Calculations on Ga₂Ag₂La in #139 with PET-OMat-S (machine-learned potential) (remark: without LO-TO splitting) yield a highest phonon wavenumber at q = 0 (without LO–TO splitting) of 215 1/cm. Calculations on RaSnH6 in R-3 with DFT-PBEsol (remark: without LO-TO splitting) yield a highest phonon wavenumber at q = 0 (without LO–TO splitting) of 1559 1/cm.